Simulation summary

α-cristobalite SiO2(101) with 4.9 single silanols per nm², band of the O-H stretch of hydrogen-bonded OH bonded to Si (mixed with the O-H stretch of hydrogen-bonded OH bonded to Ge; the lower in wavenumber of 2 such; one mode per cell) at the reacting site before the step Ge-O-H* + Hf(NMe2)4 → Ge-O-Hf(NMe2)3* + HNMe2 (earlier: GeCl4 binds at O-H and loses Cl as HCl, then H2O replaces the grafted group's Cl with OH, releasing HCl (three times)), 1.6 nm² cell; PBEsol; d_avg of the bonds involved in the stretching mode 1.006 Å
CoCp2 adsorbed on chlorinated monoclinic HfO2(-111), with 2.3 terminal Cl and 6.9 bridging Cl per nm², coverage 0.76 × 10¹⁴ cm⁻², molecular state; RPBE-D3//r²SCAN+rVV10 (remark: not checked against measurements; the gap nearly closes, so it's sensitive to the cell and method); energy of adsorption, negative when adsorption is favorable -0.80 eV